Calculated properties

adsorbed BO on Si-terminated C54-TiSi2(111) by rev-vdW-DF2 (remark: this method missed its lab check) -> ΔE_form with BH3, H2O and H2 gases as the energy reference -1.48 eV
B-doped rocksalt Ga0.75Sc0.25N with 8.33% of the cation sites substituted, stress-free, one quasi-random Ga32Sc12B4N48 cell by HSE06 on r2SCAN+rVV10 geometries (remark: this method missed its lab check) -> theoretical energy gap (counting any defect levels) 3.30 eV
HfO2, recoiling O atom, monoclinic baddeleyite structure, axes a < b < c, β = 99°, bonded to 4 Hf, 192-atom cell at 0 K, kicked along [-1 0.34 0.28], 20° from pointing at a bonded neighbour, on a line that passes 0.7 Å from the Hf atom 2.0 Å ahead, one trajectory after a recoil of 29.7 eV by r2SCAN molecular dynamics (remark: the pseudopotentials are a few % off in the closest collision) -> PE at 3.01 fs, referenced to the perfect lattice 3.83 eV, PE at 3.65 fs, referenced to the perfect lattice 6.35 eV, PE at 5.89 fs, referenced to the perfect lattice 19.45 eV, PE at 8.82 fs, referenced to the perfect lattice 13.87 eV, PE at 12.27 fs, referenced to the perfect lattice 7.77 eV, PE at 18.48 fs, referenced to the perfect lattice 14.29 eV
antiperovskite Y3SnC, r2SCAN structure by HSE06 + Boltzmann transport with a constant mean free path (remark: the same calculation in r2SCAN missed its lab check) -> apparent carrier density 1/(e·abs(⟨R_H⟩)) at 295 K 0.836 ×10²² cm⁻³, Hall mobility per nm of mean free path at 295 K 3.40 cm² V⁻¹ s⁻¹
am-InGaZnO4, In atom (bonded to 6 O; 3.96 Å from the defect) at interstitial H (charge -1; as a hydroxyl; nearest metals Ga at 2.3 Å, In at 2.8 Å, In at 2.9 Å, In at 3.2 Å and In at 3.3 Å) by r²SCAN (remark: such values missed their lab check, which had only other elements; a learned potential made the glass; it may ionize in a larger cell; metals trap two of the electrons, and in HSE06 such forms are almost never as stable as charge +1) -> QCC C_Q for In-115 133 MHz, electric field gradient asymmetry parameter 0.47
AlN (wurtzite), stress-free by GGA-PBEsol -> piezoelectrically stiffened longitudinal sound velocity along the c axis 10.84 km/s
amorphous SiO2 with 4.1 OH per nm², reaction O-H* + Hf(NEtMe)4 → O-Hf(NEtMe)3* + HNEtMe (with further changes of bonds; Hf(NEtMe)4 = tetrakis(ethylmethylamido)hafnium), 1.45 nm² cell, gas at 10 Pa by transition-state theory on HSE06-D3(BJ)//r2SCAN+rVV10 (remark: r2SCAN+rVV10 missed its lab check on sticking probabilities; an upper limit; no saddle was found; one patch of a glass that a learned potential made; the slab has a lower form) -> log10 of the reactive sticking probability at 250 °C 0.0
gaseous GaH2(OH2), name: aquadihydridogallium by binary-encounter-Bethe (BEB) theory on Hartree-Fock orbitals with an ωB97M-V threshold (remark: not checked against measurements) -> maximum total electron-impact ionization cross section 6.60 Å², electron energy E_max at peak ionization cross section 70 eV
V_O defect in the vicinity of the interface between HfO2/SiO2 and Si0.75Ge0.25(001) coherently strained to Si, 0.3 Å into the Si0.75Ge0.25 from interface 1, the upper (001) face of Si0.75Ge0.25 against SiO2, total charge 0, reaction: Si-Si + NH3 → Si-NH2 + H-Si by HSE (remark: one path at one site in one model; not checked against measurements) -> forward reaction barrier 3.82 eV, activation energy of the reverse reaction 1.36 eV, reaction energy 2.46 eV
clean Mo(110), reaction MoCl5 → MoCl4* + Cl* at a full inhibitor layer of 2,2,6,6-tetramethyl-3,5-heptanedione (enol) (bound by Hthd → C11H19O2* + ½ H2; 1.3 per nm²), 1.54 nm² cell by optB88-vdW//r2SCAN+rVV10 (remark: not checked against measurements; other bonds change too) -> reaction energy to the adsorbed products, relative to the separated reactants -6.61 eV
gas-phase reaction ZnCl(NEt2) → ZnHCl + EtN=CHMe by transition-state theory on CCSD(T)//PBE0-D3(BJ) (remark: not checked against measurements) -> base-10 logarithm of the high-pressure limiting rate constant (in s⁻¹) at 200 °C -5.9, base-10 logarithm of the high-pressure limiting rate constant (in s⁻¹) at 300 °C -2.5, base-10 logarithm of the high-pressure limiting rate constant (in s⁻¹) at 400 °C 0.0
HfAl2O5 in non-crystalline form, one He atom, at one cell's bottleneck, in a ring of 4 Al and 4 O atoms, centred 1.26 Å from the nearest atom of the undisturbed glass, closest contact He to Al 1.84 Å by rev-vdW-DF2 on r2SCAN+rVV10 geometries (remark: not checked against measurements; a learned potential made the glass; bonds of the glass change) -> permeation barrier (highest point on the lowest-barrier path through the glass, relative to the free gas) 2.25 eV, activation energy for diffusion, from the most stable site to the top of the easiest path through the glass 1.94 eV